Relaxed structures from a DFT study of Ti on Ge's site at the perfect screw dislocation in Ge (Fd-3m)

They can include metastable forms and reference structures, such as a clean host or a free molecule. Learned potentials proposed many of the starting structures, and made any amorphous part.

The defect in the dipole's cell (Ge575Ti, charge -1, net moment 1 μB), relaxed in r2SCAN:
576
Lattice="21.2816 -19.7002 2.0054 20.7081 19.7002 -2.014 0 0 16.0607" pbc="T T T"
Ge 30.177 10.253 -1.006
Ge 27.847 9.466 -0.778
Ge 13.868 6.908 -0.663
Ge 13.87 9.369 -0.731
Ge 25.535 6.184 -0.572
Ge 16.188 10.212 -0.585
Ge 23.18 10.284 -0.57
Ge 25.488 13.589 -0.608
Ge 18.561 6.139 -0.491
Ge 20.876 6.982 -0.483
Ge 20.861 9.442 -0.525
Ge 16.18 12.674 -0.548
Ge 23.167 12.746 -0.514
Ge 18.496 13.512 -0.47
Ge 18.596 3.681 -0.346
Ge 18.464 15.971 -0.328
Ge 20.772 16.824 -0.306
Ge 14.196 -0.472 0.049
Ge 16.457 0.38 -0.034
Ge 40.779 0.406 0.012
Ge 20.694 19.28 -0.047
Ge 28.282 -0.298 0.079
Ge 33.48 0.308 0.087
Ge 5.83 0.471 0.09
Ge 25.797 -3.634 0.414
Ge 14.12 -2.935 0.374
Ti 30.742 0.597 0.376
Ge 5.711 2.92 0.377
Ge 36.035 3.627 0.426
Ge 28.121 -2.767 0.58
Ge 33.699 2.786 0.563
Ge 8.046 3.67 0.631
Ge 11.828 -6.293 0.748
Ge 11.839 -3.873 0.669
Ge 8.047 6.15 0.732
Ge 30.461 -6.954 0.868
Ge 31.358 6.959 0.868
Ge 31.358 9.422 0.949
Ge 10.361 9.424 1.004
Ge 9.474 -6.986 1.084
Ge 10.362 6.955 1.087
Ge 32.762 -6.094 1.199
Ge 29.043 3.724 1.191
Ge 29.025 6.18 1.17
Ge 12.692 10.217 1.22
Ge 32.743 -3.584 1.294
Ge 26.681 10.286 1.276
Ge 26.675 12.755 1.345
Ge 7.062 -2.775 1.441
Ge 12.757 2.799 1.403
Ge 15.056 6.106 1.391
Ge 24.368 7.006 1.447
Ge 17.364 9.404 1.438
Ge 24.355 9.467 1.418
Ge 15.003 13.503 1.443
Ge 15.077 3.645 1.546
Ge 22.051 6.167 1.532
Ge 17.376 6.944 1.488
Ge 19.682 10.245 1.482
Ge 19.666 12.704 1.53
Ge 21.98 13.547 1.519
Ge 4.746 -3.643 1.565
Ge 35.093 -2.879 1.589
Ge 26.737 2.877 1.561
Ge 10.756 -0.565 1.677
Ge 19.773 2.859 1.697
Ge 22.081 3.706 1.667
Ge 21.944 16.005 1.668
Ge 34.963 -0.424 1.929
Ge 26.751 0.409 1.88
Ge 17.553 -0.45 2.034
Ge 24.459 -0.398 1.978
Ge 2.274 0.438 1.994
Ge 12.975 0.371 1.964
Ge 19.857 0.405 1.977
Ge 37.294 0.388 2.024
Ge 6.969 -0.341 2.119
Ge 20.025 -16.838 2.284
Ge 22.334 -15.985 2.302
Ge 22.253 -3.695 2.302
Ge 17.602 -2.908 2.276
Ge 24.56 -2.844 2.346
Ge 22.316 -13.526 2.436
Ge 19.961 -6.998 2.439
Ge 22.276 -6.153 2.449
Ge 15.293 -3.752 2.383
Ge 37.248 2.837 2.37
Ge 4.537 3.739 2.39
Ge 17.648 -12.764 2.485
Ge 24.632 -12.685 2.512
Ge 17.647 -10.301 2.53
Ge 24.635 -10.223 2.544
Ge 19.966 -9.458 2.486
Ge 15.303 -6.209 2.523
Ge 15.324 -13.603 2.578
Ge 26.963 -6.918 2.621
Ge 10.626 -2.891 2.616
Ge 12.985 -9.497 2.736
Ge 26.952 -9.377 2.685
Ge 12.989 -7.046 2.742
Ge 29.329 -3.648 2.701
Ge 32.513 3.645 2.68
Ge 29.3 -6.119 2.822
Ge 9.2 3.005 2.765
Ge 32.532 6.111 2.814
Ge 30.124 0.44 2.981
Ge 30.176 10.261 3.012
Ge 9.1 0.595 3.051
Ge 33.968 -7.02 3.208
Ge 8.299 -6.129 3.163
Ge 30.184 2.889 3.179
Ge 11.551 6.114 3.166
Ge 27.865 6.979 3.238
Ge 27.853 9.45 3.248
Ge 8.314 -3.654 3.285
Ge 11.554 3.643 3.312
Ge 13.865 9.4 3.279
Ge 31.627 -2.844 3.379
Ge 25.538 6.182 3.445
Ge 13.876 6.934 3.352
Ge 16.189 10.22 3.427
Ge 23.175 10.276 3.442
Ge 25.482 13.577 3.393
Ge 18.552 6.132 3.521
Ge 20.87 6.976 3.528
Ge 20.856 9.436 3.487
Ge 16.176 12.681 3.46
Ge 23.162 12.737 3.498
Ge 18.493 13.519 3.546
Ge 36.263 -3.735 3.589
Ge 3.54 -2.838 3.635
Ge 16.271 2.82 3.614
Ge 25.566 3.722 3.562
Ge 38.577 -2.904 3.703
Ge 23.255 2.888 3.694
Ge 18.584 3.672 3.664
Ge 18.464 15.979 3.689
Ge 20.77 16.827 3.714
Ge 27.98 -0.35 3.926
Ge 3.369 -0.393 3.99
Ge 21.032 -0.42 4.008
Ge 38.527 -0.447 3.966
Ge 16.319 0.373 3.986
Ge 23.323 0.433 3.964
Ge 40.828 0.404 4.009
Ge 20.691 19.281 4.003
Ge 13.998 -0.488 4.099
Ge 33.95 0.37 4.082
Ge 5.63 0.457 4.069
Ge 23.512 -16.808 4.281
Ge 18.853 -16.021 4.329
Ge 18.772 -3.728 4.301
Ge 21.079 -2.875 4.274
Ge 18.793 -6.187 4.439
Ge 25.751 -3.649 4.423
Ge 14.116 -2.936 4.387
Ge 5.707 2.92 4.393
Ge 36.057 3.65 4.441
Ge 18.832 -13.562 4.468
Ge 25.804 -13.504 4.522
Ge 21.148 -12.718 4.455
Ge 21.141 -10.259 4.496
Ge 23.46 -9.418 4.537
Ge 16.478 -7.027 4.518
Ge 23.455 -6.957 4.483
Ge 28.063 -2.788 4.548
Ge 31.741 -0.548 4.459
Ge 14.155 -12.787 4.634
Ge 16.477 -9.487 4.554
Ge 25.773 -6.114 4.581
Ge 11.781 -3.686 4.645
Ge 33.739 2.803 4.58
Ge 28.127 -12.69 4.695
Ge 14.162 -10.331 4.695
Ge 28.13 -10.232 4.708
Ge 11.781 -6.166 4.748
Ge 7.988 3.856 4.686
Ge 8 6.275 4.763
Ge 30.471 -6.992 4.89
Ge 31.351 6.954 4.884
Ge 30.46 -9.452 4.963
Ge 10.366 9.42 5.023
Ge 31.354 9.419 4.961
Ge 9.467 -6.971 5.109
Ge 10.357 6.961 5.097
Ge 32.825 -6.299 5.223
Ge 29.037 6.138 5.218
Ge 32.837 -3.88 5.293
Ge 29.041 3.66 5.289
Ge 12.701 10.189 5.27
Ge 26.667 10.3 5.279
Ge 7.069 -2.816 5.423
Ge 15.053 6.094 5.405
Ge 24.349 9.465 5.431
Ge 26.66 12.76 5.358
Ge 12.768 2.761 5.45
Ge 22.044 6.168 5.543
Ge 17.374 6.939 5.505
Ge 24.361 7.004 5.458
Ge 17.362 9.403 5.453
Ge 19.682 10.244 5.497
Ge 19.667 12.706 5.544
Ge 15.017 13.482 5.472
Ge 21.985 13.55 5.533
Ge 4.749 -3.662 5.568
Ge 35.108 -2.932 5.616
Ge 26.714 2.908 5.592
Ge 15.086 3.626 5.566
Ge 9.066 0.548 5.694
Ge 19.765 2.859 5.707
Ge 22.073 3.709 5.676
Ge 21.949 16.011 5.684
Ge 26.8 0.456 5.904
Ge 17.551 -0.453 5.997
Ge 35.179 -0.47 5.983
Ge 6.846 -0.388 5.986
Ge 24.495 -0.393 6.006
Ge 19.838 0.403 5.96
Ge 37.436 0.378 6.041
Ge 12.86 0.327 6.128
Ge 2.282 0.436 6.065
Ge 20.039 -16.841 6.294
Ge 22.346 -15.994 6.314
Ge 22.249 -3.691 6.321
Ge 17.593 -2.908 6.282
Ge 22.324 -13.534 6.45
Ge 15.288 -3.757 6.401
Ge 24.558 -2.841 6.368
Ge 37.271 2.824 6.373
Ge 4.536 3.737 6.404
Ge 17.655 -12.752 6.5
Ge 24.639 -12.694 6.527
Ge 17.65 -10.293 6.548
Ge 19.968 -9.452 6.503
Ge 19.961 -6.994 6.459
Ge 15.302 -6.215 6.53
Ge 22.276 -6.15 6.465
Ge 15.337 -13.591 6.602
Ge 24.631 -10.236 6.559
Ge 26.95 -6.959 6.626
Ge 9.199 2.872 6.633
Ge 12.977 -9.494 6.721
Ge 26.957 -9.424 6.693
Ge 12.98 -7.033 6.705
Ge 29.268 -3.68 6.673
Ge 32.506 3.634 6.706
Ge 29.275 -6.148 6.821
Ge 10.628 -3.019 6.779
Ge 32.522 6.111 6.828
Ge 31.746 -0.646 7.029
Ge 30.173 10.257 7.024
Ge 10.728 -0.609 7.063
Ge 8.278 -6.126 7.186
Ge 31.624 -3.06 7.227
Ge 11.53 6.104 7.176
Ge 27.839 7.028 7.227
Ge 27.84 9.479 7.245
Ge 33.989 -7.063 7.28
Ge 8.275 -3.657 7.332
Ge 30.183 2.875 7.321
Ge 11.513 3.632 7.298
Ge 13.874 9.356 7.304
Ge 13.87 6.899 7.37
Ge 16.189 10.207 7.449
Ge 25.487 13.588 7.417
Ge 18.561 6.139 7.538
Ge 25.528 6.192 7.46
Ge 20.878 6.98 7.546
Ge 20.861 9.441 7.505
Ge 23.18 10.282 7.458
Ge 16.181 12.669 7.489
Ge 23.166 12.745 7.516
Ge 36.282 -3.76 7.61
Ge 3.555 -2.84 7.643
Ge 16.291 2.829 7.642
Ge 25.543 3.735 7.594
Ge 18.495 13.511 7.567
Ge 38.583 -2.91 7.731
Ge 23.236 2.892 7.708
Ge 18.599 3.68 7.685
Ge 18.462 15.97 7.714
Ge 20.768 16.823 7.733
Ge 38.534 -0.457 8.029
Ge 3.5 -0.393 8.024
Ge 20.981 -0.42 8.013
Ge 27.824 -0.4 8.019
Ge 33.855 0.313 7.952
Ge 16.463 0.382 7.997
Ge 23.277 0.435 7.959
Ge 20.679 19.277 8.013
Ge 14.201 -0.47 8.08
Ge 40.811 0.405 8.05
Ge 5.823 0.469 8.125
Ge 23.509 -16.806 8.309
Ge 18.866 -16.019 8.339
Ge 18.76 -3.724 8.314
Ge 21.066 -2.875 8.289
Ge 30.032 0.558 8.259
Ge 25.744 -3.669 8.436
Ge 14.121 -2.934 8.404
Ge 5.707 2.918 8.41
Ge 36.068 3.626 8.439
Ge 18.837 -13.562 8.478
Ge 25.807 -13.506 8.547
Ge 21.151 -12.72 8.466
Ge 21.142 -10.262 8.508
Ge 23.459 -9.422 8.55
Ge 16.467 -7.027 8.536
Ge 23.45 -6.964 8.498
Ge 18.783 -6.184 8.454
Ge 14.146 -12.772 8.648
Ge 16.472 -9.487 8.571
Ge 25.769 -6.131 8.589
Ge 28.06 -2.828 8.572
Ge 33.754 2.76 8.559
Ge 14.145 -10.304 8.708
Ge 11.84 -3.871 8.699
Ge 8.043 3.665 8.663
Ge 28.121 -12.673 8.762
Ge 28.124 -10.221 8.754
Ge 11.828 -6.291 8.778
Ge 8.043 6.144 8.764
Ge 30.462 -6.989 8.897
Ge 31.353 6.975 8.902
Ge 30.462 -9.453 8.979
Ge 10.358 9.41 9.039
Ge 31.36 9.436 8.978
Ge 9.473 -6.982 9.113
Ge 10.36 6.945 9.121
Ge 32.794 -6.231 9.238
Ge 29 6.279 9.22
Ge 32.807 -3.778 9.301
Ge 28.992 3.857 9.278
Ge 12.696 10.181 9.269
Ge 26.678 10.296 9.303
Ge 12.758 2.799 9.435
Ge 15.056 6.107 9.428
Ge 24.354 9.47 9.45
Ge 26.674 12.762 9.373
Ge 7.06 -2.774 9.47
Ge 17.377 6.942 9.52
Ge 24.366 7.009 9.482
Ge 17.365 9.402 9.472
Ge 19.683 10.243 9.514
Ge 15.003 13.484 9.488
Ge 4.745 -3.643 9.594
Ge 35.107 -2.946 9.623
Ge 26.716 2.917 9.604
Ge 15.078 3.645 9.58
Ge 22.05 6.167 9.565
Ge 19.667 12.702 9.564
Ge 21.981 13.545 9.551
Ge 10.757 -0.564 9.705
Ge 19.774 2.859 9.732
Ge 22.082 3.707 9.707
Ge 21.943 16.003 9.703
Ge 35.012 -0.494 9.958
Ge 24.38 -0.395 10.026
Ge 2.263 0.434 10.041
Ge 12.977 0.372 9.995
Ge 19.86 0.406 10.024
Ge 37.314 0.371 10.045
Ge 26.638 0.453 9.951
Ge 17.556 -0.448 10.072
Ge 6.968 -0.341 10.151
Ge 20.034 -16.839 10.314
Ge 22.339 -15.986 10.334
Ge 22.24 -3.697 10.333
Ge 17.604 -2.906 10.311
Ge 15.295 -3.75 10.415
Ge 24.544 -2.843 10.375
Ge 37.252 2.825 10.396
Ge 4.534 3.736 10.424
Ge 22.317 -13.528 10.467
Ge 17.655 -12.763 10.511
Ge 24.632 -12.69 10.543
Ge 19.966 -9.459 10.516
Ge 19.957 -6.999 10.47
Ge 22.271 -6.155 10.479
Ge 15.334 -13.604 10.602
Ge 17.648 -10.301 10.56
Ge 24.63 -10.23 10.575
Ge 26.947 -6.935 10.646
Ge 15.305 -6.207 10.555
Ge 10.627 -2.888 10.645
Ge 26.946 -9.39 10.714
Ge 29.283 -3.678 10.701
Ge 32.558 3.652 10.681
Ge 12.987 -9.491 10.766
Ge 12.991 -7.04 10.772
Ge 29.282 -6.146 10.835
Ge 30.061 0.611 10.827
Ge 9.2 3.005 10.796
Ge 32.548 6.122 10.831
Ge 30.178 10.275 11.041
Ge 9.101 0.595 11.08
Ge 8.299 -6.124 11.191
Ge 30.21 3.011 11.192
Ge 11.551 6.112 11.201
Ge 33.978 -7.069 11.267
Ge 8.314 -3.65 11.314
Ge 31.626 -3.009 11.277
Ge 11.554 3.641 11.345
Ge 27.85 7.034 11.288
Ge 13.865 9.397 11.331
Ge 27.846 9.49 11.287
Ge 13.875 6.931 11.394
Ge 25.484 13.575 11.426
Ge 25.536 6.195 11.486
Ge 20.858 9.435 11.519
Ge 16.191 10.215 11.464
Ge 23.176 10.277 11.474
Ge 16.177 12.675 11.503
Ge 23.165 12.737 11.529
Ge 36.255 -3.754 11.644
Ge 16.272 2.82 11.648
Ge 25.567 3.734 11.62
Ge 18.553 6.132 11.554
Ge 20.87 6.976 11.561
Ge 18.492 13.518 11.581
Ge 38.562 -2.909 11.747
Ge 3.54 -2.84 11.667
Ge 23.259 2.891 11.737
Ge 18.585 3.672 11.698
Ge 18.456 15.978 11.728
Ge 20.764 16.827 11.747
Ge 27.987 -0.315 11.908
Ge 31.758 -0.659 11.969
Ge 38.451 -0.456 12.047
Ge 3.371 -0.395 12.027
Ge 16.319 0.374 12.022
Ge 23.337 0.439 12.046
Ge 20.678 19.281 12.038
Ge 13.998 -0.486 12.131
Ge 21.042 -0.413 12.064
Ge 33.957 0.366 12.08
Ge 40.774 0.396 12.067
Ge 5.631 0.458 12.103
Ge 23.508 -16.811 12.318
Ge 18.778 -3.724 12.336
Ge 21.087 -2.87 12.315
Ge 18.856 -16.027 12.358
Ge 25.752 -3.634 12.446
Ge 14.118 -2.933 12.419
Ge 5.708 2.921 12.426
Ge 18.832 -13.566 12.496
Ge 21.148 -12.72 12.485
Ge 21.142 -10.258 12.526
Ge 16.482 -7.022 12.55
Ge 23.457 -6.952 12.512
Ge 18.797 -6.183 12.472
Ge 36.061 3.645 12.465
Ge 25.801 -13.507 12.555
Ge 16.483 -9.482 12.584
Ge 23.461 -9.415 12.567
Ge 25.776 -6.105 12.607
Ge 28.067 -2.767 12.557
Ge 33.741 2.811 12.603
Ge 14.168 -12.779 12.657
Ge 28.124 -12.693 12.727
Ge 14.168 -10.323 12.724
Ge 28.124 -10.236 12.739
Ge 11.783 -3.681 12.675
Ge 7.989 3.858 12.718
Ge 11.784 -6.16 12.779
Ge 8 6.278 12.794
Ge 30.452 -6.997 12.916
Ge 31.37 6.974 12.907
Ge 30.453 -9.456 12.992
Ge 31.362 9.435 12.984
Ge 9.468 -6.96 13.137
Ge 10.356 6.968 13.129
Ge 10.362 9.43 13.056
Ge 32.801 -6.3 13.249
Ge 29.051 6.184 13.238
Ge 32.797 -3.877 13.307
Ge 29.057 3.723 13.299
Ge 12.688 10.223 13.309
Ge 26.667 10.307 13.326
Ge 15.054 6.091 13.44
Ge 26.66 12.765 13.397
Ge 7.072 -2.816 13.453
Ge 12.768 2.76 13.482
Ge 17.375 6.938 13.537
Ge 24.359 7.008 13.497
Ge 17.364 9.401 13.486
Ge 24.35 9.468 13.466
Ge 19.684 10.243 13.527
Ge 15.006 13.494 13.503
Ge 4.753 -3.664 13.599
Ge 26.751 2.898 13.627
Ge 15.086 3.624 13.599
Ge 22.044 6.169 13.577
Ge 19.671 12.704 13.574
Ge 21.988 13.55 13.563
Ge 35.059 -2.93 13.651
Ge 9.07 0.549 13.723
Ge 19.767 2.86 13.741
Ge 22.075 3.711 13.716
Ge 21.953 16.01 13.711
Ge 17.552 -0.452 14.033
Ge 6.852 -0.388 14.016
Ge 19.839 0.405 14.005
Ge 26.978 0.463 14.035
Ge 34.94 -0.484 14.133
Ge 24.612 -0.361 14.06
Ge 2.274 0.435 14.096
Ge 37.266 0.352 14.12
Ge 12.857 0.326 14.159
Ge 20.022 -16.847 14.334
Ge 22.334 -16 14.349
Ge 17.597 -2.906 14.315
Ge 15.291 -3.753 14.432
Ge 22.277 -3.674 14.355
Ge 24.593 -2.814 14.41
Ge 31.234 -0.592 14.377
Ge 37.231 2.811 14.421
Ge 4.535 3.74 14.435
Ge 22.318 -13.538 14.483
Ge 17.658 -12.752 14.528
Ge 19.973 -9.447 14.534
Ge 19.971 -6.986 14.49
Ge 22.289 -6.137 14.498
Ge 15.34 -13.59 14.627
Ge 24.634 -12.695 14.559
Ge 17.655 -10.289 14.578
Ge 24.628 -10.236 14.59
Ge 15.307 -6.21 14.561
Ge 12.985 -9.484 14.749
Ge 26.953 -9.422 14.724
Ge 12.984 -7.026 14.735
Ge 26.943 -6.956 14.656
Ge 29.231 -3.676 14.7
Ge 9.201 2.873 14.663
Ge 32.536 3.697 14.717
Ge 29.262 -6.142 14.847
Ge 10.628 -3.018 14.81
Ge 32.557 6.153 14.848
Ge 10.727 -0.609 15.095
Ge 8.279 -6.125 15.219
Ge 31.555 -2.933 15.174
Ge 30.26 2.785 15.185
Ge 11.53 6.109 15.206
Ge 33.963 -7.014 15.326
Ge 11.514 3.635 15.327
Ge 27.851 7.011 15.27
Ge 8.276 -3.656 15.363
Ge 36.254 -3.747 15.645
Ge 25.563 3.727 15.624
Ge 3.56 -2.841 15.672
Ge 16.29 2.826 15.672
Ge 23.251 2.891 15.738
Ge 38.562 -2.905 15.762
Ge 3.51 -0.393 16.046
Ge 21.013 -0.415 16.041
Ge 23.323 0.434 15.989
Ge 38.487 -0.45 16.058
Ge 23.507 -16.806 16.34
Ge 18.772 -3.717 16.344
Ge 21.08 -2.869 16.319
Ge 18.838 -16.033 16.375
Ge 18.826 -13.57 16.511
Ge 21.144 -12.723 16.497
Ge 21.144 -10.26 16.54
Ge 23.467 -6.949 16.53
Ge 18.792 -6.176 16.485
Ge 25.808 -13.501 16.578
Ge 16.484 -9.473 16.6
Ge 23.463 -9.413 16.581
Ge 16.477 -7.016 16.565
Ge 25.79 -6.104 16.624
Ge 14.169 -12.746 16.674
Ge 14.16 -10.284 16.736
Ge 28.123 -12.662 16.793
Ge 28.128 -10.207 16.785
Ge 30.465 -9.426 17.009
